DFT results

| compound | symmetry | method | remark | result |
|---|---|---|---|---|
| ScNbSi (001) surface | Pnma, no. 62 | r²SCAN | - | vacuum work function 3.61 eV |
| ZnTiNb₂O₈ | P2, no. 3 | r²SCAN | - | r2SCAN electronic dielectric constant 5.79 |
| SrBi₂O₆ | P3̄1m, no. 162 | an optimally tuned hybrid (PBE-based, with a spin-orbit correction) | - | calculated optimally tuned hybrid-functional separation between the lowest direct gap and the fundamental gap 0.15 eV |
| Sm₄SnS₂ | Cmcm, no. 63 | r²SCAN | - | density ρ 6.96 g/cm^3; E_compound − E_competing phases 17 meV per atom; density of states at the Fermi energy 0.54 per eV per atom |
| BiAlTeO₆ | P312, no. 149 | r2SCAN+rVV10 | - | ΔEf -1.90 eV/atom |
| AsTeSe₄ | C2/m, no. 12 | r2SCAN+D4 | - | volume 25.2 Å3/atom |
| NdAgZn₂ | Pnma, no. 62 | r2SCAN, for the best-conducting or the mean polarisation | above a zero of ε1 at 3.26 eV that is too damped to count | lowest plasmon energy for the most conductive or the average polarisation 12.04 eV |
| LaHCl₂ | P6₃/mmc, no. 194 | rev-vdW-DF2 | - | magnetization M 0.00 Bohr magnetons per atom |